In the lab, LaAlO3 (perovskite, R-3c) shows a formation enthalpy of -1801.6 kJ/mol (298 K). GAM predicts that LaAlO3 in #194 (remark: doubtful: it includes the strain energy of another functional's geometry) has a formation energy of -2.59 eV/atom.